First-principles data

DFT-PBEsol run on Cd1 Hg2 S4 Zn1 (R3m), V_S⁰ defect (next to 1 Hg and 3 Zn), 32-atom cell, from the pure elements finished: E_f = 2.13 eV
DFT (r2SCAN) run on Al3 Ga3 In2 N8 (Cm), V_N⁰ defect (site 4 of 8), 32-atom cell, from the pure elements finished: E_f = 5.93 eV
r2SCAN+D3(BJ) run on Pt7 Sc1 (Fm-3m), V_Sc⁰ defect, 32-atom cell, Pt-rich finished: E_f = -0.13 eV
r2SCAN+SOC run on Ir9 Pt1 W2 (P4/mmm), W_Ir⁰ defect (site 3 of 4), 48-atom cell, from the pure elements (remark: doubtful: it includes the strain energy of another functional's geometry) finished: E_f = 0.50 eV
SCAN+rVV10 run on Hf3 S4 Se4 Ta1 (Cm), V_Se⁰ defect (site 4 of 4), 24-atom cell, from the pure elements (remark: doubtful: it includes the strain energy of another functional's geometry) finished: E_f = 3.89 eV
DFT-PBEsol run on Ba2UZnO6 (Fm-3m), neutral U-on-Zn antisite, 40-atom cell, from the pure elements finished: E_f = -3.93 eV
DFT-PBEsol run on Mo4Pt3Ag (Cmm2), neutral Ag vacancy, 32-atom cell, from the pure elements finished: E_f = 1.31 eV
DFT (r2SCAN) run on Fe2 In1 Nb1 (Fm-3m), In_Nb⁰ defect, 32-atom cell, from the pure elements (remark: doubtful: it includes the strain energy of another functional's geometry) finished: E_f = 2.17 eV